Calculated properties

At the r²SCAN level, NaMn$_2$P$_2$ (space group P-3m1) shows a net magnetic moment of 0.00 μB per atom.

According to r2SCAN+U, CuMnVO$_4$ (space group Cmcm) has a net magnetic moment of 0.00 μB per atom.

According to r2SCAN+U, Ba$_2$NiO$_4$ (space group Pmn2$_1$) has a net magnetic moment of 0.00 μB per atom.

According to rev-vdW-DF2, actinium oxybromide (space group P4/nmm) has a net magnetic moment of 0.00 μB per atom.

At the r²SCAN level, LiSeCN (space group Pnma) shows a net magnetic moment of 0.00 μB per atom.

At the r²SCAN level, Ta$_2$NiB$_2$ (space group Immm) shows a net magnetic moment of 0.00 μB per atom.

According to r²SCAN, Ta$_2$FePtSn$_2$ (space group R3m) has a net magnetic moment of 0.00 μB per atom.

At the r²SCAN level, Fe$_4$HfN$_5$ (space group I-4) shows a net magnetic moment of 0.00 μB per atom.